compound	space group	system	functional	remark	result	experimental value
Be2Hf2AlSb	P-6m2	-	DFT-LDA	-	density of states within about 0.2 eV of the Fermi energy 0.164 states/eV per atom	-
cubic perovskite BaMoO3	Pm-3m	at 2 GPa	DFT (PBE)	-	density of states within about 0.2 eV of the Fermi energy 0.396 states/eV per atom	-
tetragonal La2PbSnO6	P4/mmm, No. 123	-	r2SCAN meta-GGA	doubtful	density of states within about 0.2 eV of the Fermi energy 0.637 states/eV per atom	-
A15 trivanadium silicide	Pm-3n, No. 223	+2% biaxial strain in the (001) plane, other dimensions held	DFT (PBE)	-	density of states within about 0.2 eV of the Fermi energy 1.497 states/eV per atom; E(ε) − E(0) 11.85 meV atom⁻¹; avg. in-plane stress (+ = tension) 7.694 GPa	-
monoclinic HfTiNb2Si4	Pm, No. 6	-1.5% biaxial strain in the (100) plane	r2SCAN meta-GGA	-	density of states within about 0.2 eV of the Fermi energy 0.438 states/eV per atom; E(ε) − E(0) 8.180 meV atom⁻¹; avg. in-plane stress (+ = tension) -5.540 GPa	-
hexagonal MnFeGe	P63/mmc, No. 194	-1% biaxial strain in the (0001) plane	DFT (PBEsol)	-	density of states within about 0.2 eV of the Fermi energy 0.807 states/eV per atom; near-EF spin polarization -5.12 %; largest local magnetic moment (spin contribution) 2.178 Bohr magnetons; E(ε) − E(0) 3.888 meV atom⁻¹; avg. in-plane stress (+ = tension) -5.468 GPa	-
rhombohedral Ga2SeTe2	R-3m, No. 166	-	PBE+D3(BJ)	-	density of states within about 0.2 eV of the Fermi energy 0.392 states/eV per atom	-
cubic Nb6InSn	Pm-3, No. 200	-	DFT (PBE)	-	density of states within about 0.2 eV of the Fermi energy 1.465 states/eV per atom	-
trigonal silicon carbide	P3m1, No. 156	at 2 GPa	DFT-LDA	-	density of states within about 0.2 eV of the Fermi energy 0.189 states/eV per atom	-
monoclinic SnSi3C2Ge2	Cm, No. 8	-	DFT-LDA	-	density of states within about 0.2 eV of the Fermi energy 0.254 states/eV per atom	-
monoclinic TaNb3As2P2	Cm, No. 8	-	DFT (PBEsol)	-	density of states within about 0.2 eV of the Fermi energy 0.167 states/eV per atom	-
orthorhombic Ti2SeS	Imm2, No. 44	-1.5% biaxial strain in the (100) plane	GFN1-xTB (tight binding)	-	density of states within about 0.2 eV of the Fermi energy 2.687 states/eV per atom; ⟨vF⟩ 0.528 10⁵ m/s; E(ε) − E(0) 3.641 meV atom⁻¹; avg. in-plane stress (+ = tension) -2.434 GPa	-
orthorhombic Ti4GaAl3	Cmmm, No. 65	-	revTPSS	-	density of states within about 0.2 eV of the Fermi energy 0.840 states/eV per atom	-
TiN	Fm-3m	on the lattice of HfN	DFT (PBE)	-	density of states within about 0.2 eV of the Fermi energy 0.574 states/eV per atom; ⟨vF⟩ 5.540 10⁵ m/s; VRH shear modulus G 95.95 GPa; Young's modulus E in the Hill approximation 221.3 GPa; single-crystal elastic constant C11 188.7 GPa; single-crystal elastic constant C12 65.24 GPa	unstrained TiN (NaCl type, Fm-3m): Young's modulus = 390 GPa; unstrained TiN (cubic, Fm-3m): shear modulus = 192 GPa
rhombohedral MnVO3	R3c, No. 161	-	rev-vdW-DF2	-	density of states within about 0.2 eV of the Fermi energy 0.761 states/eV per atom; near-EF spin polarization 13.75 %; largest local magnetic moment (spin contribution) 3.773 Bohr magnetons	-
rhombohedral Cd4SeTe3	R-3m, No. 166	-	PW91	-	density of states within about 0.2 eV of the Fermi energy 0.353 states/eV per atom	-
rhombohedral TaSiC2	R3m, No. 160	-	DFT (PBEsol)	-	density of states within about 0.2 eV of the Fermi energy 0.365 states/eV per atom; ⟨vF⟩ 3.918 10⁵ m/s	-
orthorhombic Ta2Nb3C2N3	Amm2, No. 38	+2.4% biaxial strain in the (001) plane	r2SCAN meta-GGA	-	density of states within about 0.2 eV of the Fermi energy 0.501 states/eV per atom; E(ε) − E(0) 26.75 meV atom⁻¹; avg. in-plane stress (+ = tension) 15.72 GPa	-
Heusler TiFe2Sn	-	-2.4% biaxial strain in the (001) plane	AM05	-	density of states within about 0.2 eV of the Fermi energy 0.290 states/eV per atom; ⟨vF⟩ 1.674 10⁵ m/s	-
hexagonal Mg3Au	P63/mmc, No. 194	-0.8% biaxial strain in the (0001) plane	DFT (PBEsol)	-	density of states within about 0.2 eV of the Fermi energy 0.298 states/eV per atom; E(ε) − E(0) 1.326 meV atom⁻¹; avg. in-plane stress (+ = tension) -1.284 GPa	-
orthorhombic Fe4Ni3	Immm, No. 71	-1.2% biaxial strain in the (001) plane	DFT (PBEsol)	-	density of states within about 0.2 eV of the Fermi energy 0.743 states/eV per atom; near-EF spin polarization -33.71 %; largest local magnetic moment (spin contribution) 2.514 Bohr magnetons; E(ε) − E(0) 4.523 meV atom⁻¹; avg. in-plane stress (+ = tension) -5.340 GPa	-
rhombohedral MoRe	R-3m, No. 166	on the lattice of MoMn	DFT (PBE)	-	density of states within about 0.2 eV of the Fermi energy 0.957 states/eV per atom; ⟨vF⟩ 6.334 10⁵ m/s	-
orthorhombic ZnPbPSb	Pmm2, No. 25	on the lattice of ZnSnPSb	DFT (PBE)	-	density of states within about 0.2 eV of the Fermi energy 0.147 states/eV per atom; ⟨vF⟩ 4.533 10⁵ m/s	-
tetragonal IrCuAl2	P4/mmm, No. 123	-3% biaxial strain in the (100) plane	DFT (PBE)	-	density of states within about 0.2 eV of the Fermi energy 0.341 states/eV per atom; E(ε) − E(0) 14.47 meV atom⁻¹; avg. in-plane stress (+ = tension) -3.136 GPa	-